First-principles data

At the r2SCAN+rVV10 level, TlAg₂RuCl₈ in P2/m shows an n-type DOS effective mass of 12 m₀, a conduction band effective density of states N_c at 300 K of 1e+21 per cm³, an energy offset of the next same-spin conduction band of 0.13 eV, a hole effective mass of 1.5 m₀, a m*_DOS,h of 2.3 m₀ and a 300 K effective density of valence-band states N_V of 9e+19 per cm³. According to r2SCAN, SrBiTaO₆ in P-31c has an n-type DOS effective mass of 1.0 m₀, a conduction band effective density of states N_c at 300 K of 2.7e+19 per cm³, an energy distance from the lowest conduction band to the next of 0.00 eV, a hole effective mass of 6.3 m₀, a m*_DOS,h of 10 m₀ and a 300 K effective density of valence-band states N_V of 7.9e+20 per cm³. According to r2SCAN, Gd₂Hf₂O₇ in C2/m has an n-type DOS effective mass of 0.55 m₀, a conduction band effective density of states N_c at 300 K of 1e+19 per cm³, an energy offset of the next same-spin conduction band of 0.52 eV, a hole effective mass of 2.2 m₀, a m*_DOS,h of 3.1 m₀ and a 300 K effective density of valence-band states N_V of 1.3e+20 per cm³. According to r2SCAN, NaClF₆ in C2/m has an n-type DOS effective mass of 6.0 m₀, a conduction band effective density of states N_c at 300 K of 3.7e+20 per cm³, an energy distance from the lowest conduction band to the next of 0.04 eV, a hole effective mass of 15 m₀, a m*_DOS,h of 21 m₀ and a 300 K effective density of valence-band states N_V of 2.4e+21 per cm³. At the r2SCAN+U level, NbVF₆ in Fm-3m shows an n-type DOS effective mass of 19 m₀, a conduction band effective density of states N_c at 300 K of 2.1e+21 per cm³, an energy offset of the next same-spin conduction band of 0.00 eV, a hole effective mass of 7.5 m₀, a m*_DOS,h of 8.5 m₀ and a 300 K effective density of valence-band states N_V of 6.3e+20 per cm³. At the r2SCAN+rVV10 level, Tl₂HgPaI₆ in R3 shows an n-type DOS effective mass of 13 m₀, a conduction band effective density of states N_c at 300 K of 1.2e+21 per cm³, an energy offset of the next same-spin conduction band of 0.00 eV, a spin splitting between the conduction band edges of 0.51 eV, a m*_DOS,h of 17 m₀ and a 300 K effective density of valence-band states N_V of 1.8e+21 per cm³. According to r2SCAN, ZnTeO4 in P2/c has an n-type DOS effective mass of 0.27 m₀, a conduction band effective density of states N_c at 300 K of 3.6e+18 per cm³, an energy distance from the lowest conduction band to the next of 2.97 eV, a hole effective mass of 2.4 m₀, a m*_DOS,h of 3.1 m₀ and a 300 K effective density of valence-band states N_V of 1.4e+20 per cm³. According to r2SCAN+U, SrLaMnRuO6 in Pc has an n-type DOS effective mass of 1.6 m₀, a conduction band effective density of states N_c at 300 K of 5.2e+19 per cm³, an energy offset of the next same-spin conduction band of 0.00 eV, a spin splitting between the conduction band edges of 1.99 eV, a hole effective mass of 0.90 m₀ and a m*_DOS,h of 1.5 m₀. At the r2SCAN level, Na3AlF6 in P21/c shows an n-type DOS effective mass of 0.57 m₀, a conduction band effective density of states N_c at 300 K of 1.1e+19 per cm³, an energy distance from the lowest conduction band to the next of 2.51 eV, a hole effective mass of 45 m₀, a m*_DOS,h of 32 m₀ and a 300 K effective density of valence-band states N_V of 4.6e+21 per cm³. According to r2SCAN, Yb₂O₂(CN₂) in P-3m1 has an n-type DOS effective mass of 15 m₀, a conduction band effective density of states N_c at 300 K of 1.5e+21 per cm³, an energy offset of the next same-spin conduction band of 0.00 eV, a spin splitting between the conduction band edges of 3.56 eV, a hole effective mass of 2.7 m₀ and a m*_DOS,h of 3.8 m₀. At the r2SCAN level, K2Mg3O4 in C2/c shows an n-type DOS effective mass of 0.41 m₀, a conduction band effective density of states N_c at 300 K of 6.6e+18 per cm³, an energy distance from the lowest conduction band to the next of 2.54 eV, a hole effective mass of 5.8 m₀, a m*_DOS,h of 12 m₀ and a 300 K effective density of valence-band states N_V of 1e+21 per cm³. According to r2SCAN+rVV10, Sr₂GeS₄ in Pnma has an n-type DOS effective mass of 2.4 m₀, a conduction band effective density of states N_c at 300 K of 9.3e+19 per cm³, an energy distance from the lowest conduction band to the next of 0.00 eV, a hole effective mass of 2.0 m₀, a m*_DOS,h of 3.1 m₀ and a 300 K effective density of valence-band states N_V of 1.4e+20 per cm³.